Computed values

BaMg2S3 (P-3m1, no. 164) by optB88-vdW → hole mass (harmonic mean over directions) 0.456 m_e
YFBr2 (P63/mmc) by HSE06+BSE → binding energy of the lowest direct exciton 0.819 eV, energy of the lowest bright exciton 4.296 eV, refractive index at 589 nm with excitons 2.012
ZrTa2GaC2 (P63mc) by DFT (PBEsol) → resistivity at 300 K 28.7 μΩ cm
ordered Sr3Al2As0.5P3.5 (P1, no. 1) by DFT-LDA → hole mass (harmonic mean over directions) 0.349 m_e
Al6ScTi (P-6m2, no. 187) by DFT (PBEsol) → resistivity at 300 K 25.0 μΩ cm
ordered Ba0.5Sr0.5AgP (P-3m1, no. 164), -1.2% biaxial strain in the (0001) plane by M05-2X → calculated smallest direct gap 3.088 eV
Mn2S4Sn (Cmmm, no. 65), +0.75% shear strain between [010] and [100] by DFT (r2SCAN) → net moment 0.00 μB per atom
ordered Ta0.5Nb0.5CoGe (P-4m2, no. 115) by hybrid DFT (HSE06) → lattice constant a 3.990 Å, lattice constant c 5.642 Å, density 9.927 g/cm³, mean distance to the nearest neighbour 2.443 Å, mean distance from Ge to its 4 nearest neighbours 2.443 Å
HfTe (I41md, no. 109), +4.5% shear strain between [110] and [001] by DFT (r2SCAN) (remark: without LO-TO splitting) → top optical phonon 186 cm⁻¹
CuNb5 (Cmmm, no. 65) by hybrid DFT (HSE06) → volume 16.9 Å³ per atom
Pt3Si3Ti2Zr (P3m1, no. 156), -2% biaxial strain in the (0001) plane by hybrid DFT (HSE06) → calculated smallest direct gap 2.232 eV
CdLiRbS2 (I-4m2, no. 119) by DFT (PBEsol) → elastic constant C13 13.68 GPa, elastic constant C33 43.38 GPa, elastic constant C44 8.38 GPa, Poisson's ratio (Hill average) 0.276, longitudinal speed of sound in a polycrystal 3.507 km/s, transverse speed of sound in a polycrystal 1.952 km/s
Pd2PtCu (P4/mmm) by DFT (r2SCAN) → lowest optical phonon at the zone centre (negative if imaginary) 94.14 cm⁻¹
ordered CsK0.5Rb0.5Se0.5S0.5 (I212121, no. 24) by DFT (PBEsol) → bulk modulus 16 GPa
ordered Ba0.5Sr0.5TeO3 (R-3, no. 148) by DFT (PBEsol) → volume 19.0 Å³ per atom
AlAs2BaO8 (P-3m1, no. 164), on the lattice of BaAlP2O8 by DFT (PBEsol) → lowest optical phonon at the zone centre (negative if imaginary) -166.9 cm⁻¹